{"compound": "LaYO3", "space_group": "P3m1", "system": "-1.2% biaxial strain in the (0001) plane", "method": "DFT (PBEsol)", "volume per atom [Å3/atom]": 14.5}
{"compound": "CuAu-ordered In0.5Ga0.5Sb", "space_group": "P-4m2, No. 115", "system": "under uniaxial strain of -1.6% in the [100] direction", "method": "DFT (PBEsol)", "frequency of the lowest Γ-point optical mode (negative values denote imaginary frequencies) [1/cm]": 40.63}
{"compound": "TeI", "system": "ultrathin sheet", "method": "WC", "ionization potential [eV]": 5.37}
{"compound": "hexagonal TaP", "space_group": "P63/mmc, No. 194", "system": "at 2.5 GPa", "method": "DFT (PBEsol)", "DOS within ~0.2 eV of EF [states/eV per atom]": 0.333, "mean carrier speed at the Fermi energy [10⁵ m/s]": 3.879}
{"compound": "monoclinic CuAlCl4", "space_group": "P2/m, No. 10", "system": "under uniaxial strain of -2.4% in the [100] direction", "method": "DFT-LDA", "effective mass of electrons [m_e]": 0.42}
{"compound": "white tin (Sn)", "method": "PET-MAD-S 1.6 (machine-learned potential)", "frequency of the lowest Γ-point optical mode (negative values denote imaginary frequencies) [1/cm]": 40.10}
{"compound": "orthorhombic NbSn2", "space_group": "Fddd, No. 70", "system": "under uniaxial strain of +0.5% in the [010] direction", "method": "r2SCAN meta-GGA", "DOS within ~0.4 eV of EF [states/eV per atom]": 0.471}
{"compound": "wurtzite GaAs", "space_group": "P63mc", "system": "+1.5% biaxial strain in the (0001) plane", "method": "RPBE", "frequency of the lowest Γ-point optical mode (negative values denote imaginary frequencies) [1/cm]": 53.82}
{"compound": "InGaAl2Sb4", "space_group": "Pm", "method": "PBE+D4", "remark": "doubtful: the gap is so narrow that the bands may be inverted", "orientationally averaged effective hole mass (harmonic average) [m_e]": 0.087}
{"compound": "Au5Bi", "space_group": "R32", "system": "+0.8% uniaxial strain along [1-100]", "method": "DFT (PBE)", "a [Å]": 5.500, "lattice constant c [Å]": 13.91, "density [g/cm^3]": 16.47, "average nearest-neighbor distance [Å]": 2.902, "min. Au–1NN distance [Å]": 2.880, "maximum distance from Au to its first-shell neighbors [Å]": 3.339}
{"compound": "MoCrO6", "space_group": "Amm2", "system": "+1.5% biaxial strain in the (001) plane", "method": "DFT (PBEsol)", "orientationally averaged effective hole mass (harmonic average) [m_e]": 1.514, "elastic strain energy [meV/atom]": 3.360, "mean in-plane stress σ∥ (positive = tensile) [GPa]": 2.824}
{"compound": "tetragonal ordered ZnS0.5Se0.5", "space_group": "P-4m2, No. 115", "method": "DFT (PBEsol)", "static dielectric constant": 9.7}